Calculated properties

Within DFT (PBEsol), hexagonal Cu2SeTe in P-6m2 (-0.8% uniaxial strain along [0001]) is found to have a mean lateral strain ε_lat of 0.293 %. Within r2SCAN+D3(BJ), trigonal SnGeSSe3 in P3m1 (+2% uniaxial strain along [1-100]) is found to have a mean lateral strain ε_lat of -0.578 %. Pt2CuAl in P4/mmm (+1.2% uniaxial strain along [001]) was studied in DFT (PBEsol), where its mean lateral strain ε_lat equals -0.445 %. Within DFT (PBEsol), tetragonal Sr2RuSnO6 in I4/m (+1% uniaxial strain along [001]) is found to have a mean lateral strain ε_lat of -0.312 %. Within DFT (PBE), In2Ga2AlAs5 in R3m (-1% uniaxial strain along [1-100]) is found to have a mean lateral strain ε_lat of 0.250 %. Within DFT (PBEsol), corundum-type gallia (+1.2% uniaxial strain along [11-20]) is found to have a mean lateral strain ε_lat of -0.346 %. hexagonal Ag2InSn in P-6m2 (-0.75% uniaxial strain along [0001]) was studied in DFT (PBE), where its mean lateral strain ε_lat equals 0.346 %. Within DFT (PBE), rhombohedral Nb2CN in R-3m (-0.8% uniaxial strain along [0001]) is found to have a mean lateral strain ε_lat of 0.210 %. Within rev-vdW-DF2, hexagonal GST-225 (+2% uniaxial strain along [11-20]) is found to have a mean lateral strain ε_lat of -0.573 %. rhombohedral MgZnGe2O6 in R3 (+1.6% uniaxial strain along [0001]) was studied in DFT (PBEsol), where its mean lateral strain ε_lat equals -0.273 %. Within DFT (PBEsol), trigonal TiCoNiSi6 in P3m1 (+2% uniaxial strain along [1-100]) is found to have a mean lateral strain ε_lat of -0.661 %. Within DFT (PBEsol), rhombohedral Sc4AlN5 in R-3m (-1.2% uniaxial strain along [0001]) is found to have a mean lateral strain ε_lat of 0.225 %. Within DFT (PBE), ScInN2 in P-3m1 (-1.2% uniaxial strain along [0001]) is found to have a mean lateral strain ε_lat of 0.239 %. rhombohedral NbMoS4 in R3m (-0.8% uniaxial strain along [1-100]) was studied in PBE+D3(BJ), where its mean lateral strain ε_lat equals 0.188 %. hexagonal TaMoSe4 in P-6m2 (+1.2% uniaxial strain along [1-100]) was studied in PBE+D3(BJ), where its mean lateral strain ε_lat equals -0.225 %. tetragonal Co3Pt2Pd in P4/mmm (-0.8% uniaxial strain along [110]) was studied in DFT (PBEsol), where its mean lateral strain ε_lat equals 0.308 %.